{"formula": "tetragonal Te (tellurium)", "sg": "#139", "measured": "Te (P3121): cohesive energy = 196.73 kJ/mol, or 2.039 eV per atom (enthalpy of atomization at 298 K); Te (rhombic (as listed), metallic): density = 6.25 g/cm³", "xc": "r²SCAN+rVV10", "density [g/cm³]": 6.80, "cohesive energy [eV/atom]": 2.36, "states at Fermi level [per eV per atom]": 0.683}